DFT results

[r²SCAN+rVV10] ScF3(100) at its fivefold site, ligand transfer F* + AlCl(CH3)2 → CH3* + AlFCl(CH3), which hands CH3 to a top Sc atom (originally bonded to 5 F), in-plane supercell area: 1.62 nm2: C-Sc separation at the saddle point (bond formed in the reaction) = 2.24 angstrom, Al-F separation at the saddle point (bond formed in the reaction) = 1.82 angstrom, aluminum-carbon distance in the transition-state geometry, for the bond that breaks = 2.71 angstrom, fluorine-scandium distance in the transition-state geometry, for the bond that breaks = 2.11 angstrom, lower bound on the barrier's imaginary frequency along the reaction coordinate at the transition state = 158 cm-1